Calculated properties

DFT-PBEsol gives the (111) surface of Ni3 Sb1 (Pm-3m) (8.5 Å thick film) a surface energy of 1.34 J/m².

PBEsol+DMFT gives Al1 Fe2 Pd8 (C2/m) a computed band gap of 0.00 eV.